First-principles data

Compound & Symmetry & Case & Theory & Result \\
\hline
Zn2OS & I-42d, No. 122 & biaxially strained by -2.4% in the (100) plane & BEEF-vdW & strain energy 5.900 meV/atom; mean in-plane normal stress in the tension-positive convention -2.462 GPa \\
Cu2HgGeS2Se2 & Fmm2, No. 42 & - & DFT (PBEsol) & B0 72 GPa \\
MgHg2Te3 & I-4m2, No. 119 & - & PET-MAD-S 1.6 (machine-learned potential) & arithmetic mean of the Voigt and Reuss shear moduli 10.15 GPa; Hill Young's modulus EH 27.96 GPa; single-crystal elastic constant C11 55.76 GPa; single-crystal elastic constant C12 22.89 GPa; single-crystal elastic constant C13 34.89 GPa; single-crystal elastic constant C33 45.01 GPa \\
W2RuPt & Cmmm, No. 65 & - & PET-OMAD-S (machine-learned potential) & mean atomic volume 14.8 A^3/atom \\